Crystal & System & Functional & Remark & ε_zz (z normal to the (111) plane) [%] \\
\hline
gamma-CuBr & (111) in-plane biaxial strain of +1% & DFT (PBE) & doubtful & -0.971 \\